compound  case  method  remark  electronic energy difference (singlet minus quintet) [eV]
gaseous Ru(NH3)  name: ammineruthenium  B2GP-PLYP-D3(BJ)//ωB97X-D3(BJ)  the singlet is spin-contaminated, so the true gap may differ much; a ground state's spin is unsure  0.43